First-principles data

CaPbWO6 [P312, trigonal]; DFT-PBEsol; modulus of rigidity (Hill average) 34.78 GPa; E_VRH 92.55 GPa; elastic constant C11 192.7 GPa; elastic constant C12 118.8 GPa; elastic constant C13 51.57 GPa
La3Zn2 [I4/mmm, tetragonal]; DFT (LDA); near-Fermi-level density of states (DOS, window half-width ≈ 0.2 eV) 0.901 states/eV per atom
Rb2LaBiTe3S [Pm]; DFT-PBEsol (remark: doubtful); conduction-band effective mass 0.28 m_0
AlB2 [P6/mmm, hexagonal]; DFT-PBEsol; near-Fermi-level density of states (DOS, window half-width ≈ 0.4 eV) 0.124 states/eV per atom; modulus of rigidity (Hill average) 125.5 GPa; E_VRH 308.5 GPa; elastic constant C11 567.0 GPa; elastic constant C12 98.07 GPa; elastic constant C13 5.25 GPa [experiment: Young's modulus = 500 GPa (single crystal, platelets, tensile, in platelet plane)]
OsTlCl6 [R-3m, rhombohedral]; DFT-PBEsol (remark: doubtful); conduction-band effective mass 1.47 m_0
NbMoCuAl5 [Pmm2, orthorhombic]; MACE-MPA-0 (machine-learned potential); incompressibility 155 GPa
K2CaCl4 [C2/m], +2% biaxial strain in the (010) plane, other dimensions held; DFT-PBEsol; lowest optical phonon frequency at Γ (imaginary shown as negative) 69.44 cm⁻¹; average electronic part of the relative permittivity 2.574; polarization-averaged long-wavelength refractive index 1.605
NaMgAsO4 [I-4], at 20 GPa; DFT-r2SCAN (remark: doubtful: two programs disagree under PBEsol); theoretical minimum vertical band gap 5.020 eV
Cu2Ge3S2Se3 [R3m, rhombohedral], 0.5 GPa; DFT-PBEsol (remark: without LO-TO splitting); maximum zone-center phonon frequency (no LO-TO splitting) 240 cm⁻¹
Y2Zn4AlGa3 [C222]; PET-OMat-S (machine-learned potential); lowest optical phonon frequency at Γ (imaginary shown as negative) 47.50 cm⁻¹
TiMoNiAu [P4mm, tetragonal]; DFT (LDA); near-Fermi-level density of states (DOS, window half-width ≈ 0.2 eV) 1.232 states/eV per atom; average band velocity magnitude at EF 1.883 10⁵ m/s
Sn7Ge4Si [P3m1, trigonal]; MACE-MPA-0 (machine-learned potential); elastic constant C44 12.82 GPa; Poisson's ratio (Voigt–Reuss–Hill average) 0.352; empirically predicted hardness HV 2.316 GPa; polycrystalline longitudinal elastic wave velocity vl 3.545 km/s; S-wave velocity of the polycrystalline material 1.692 km/s; Debye temperature ΘD from the average sound velocity 183.0 K